Calculated properties

## cadmium telluride, pair made of a vacant Cd site and H in an interstitial position, charge state +1, Cs symmetry
RPBE at r2SCAN's lattice results
bond length H-Te (at the defect, 64-site cell, one k-point): 1.681 Å